formula & case & method & remark & quadrupole coupling C_Q of ¹⁷O [MHz] \\
\hline
a-InGaZnO4 cooled at a rate of 270 × 10¹² K/s & O atom (bonded to 1 In, 1 Ga and 1 Zn; 3.70 Å from the defect) at interstitial H (charge -1; as a hydroxyl; nearest metals Zn at 2.4 Å, Zn at 2.5 Å, In at 2.7 Å, In at 2.8 Å and Ga at 3.2 Å) & HSE06 on r2SCAN geometries & such values missed their lab check; a learned potential made the glass; metals trap two of the electrons, and in HSE06 such forms are almost never as stable as charge +1 & 4.74 \\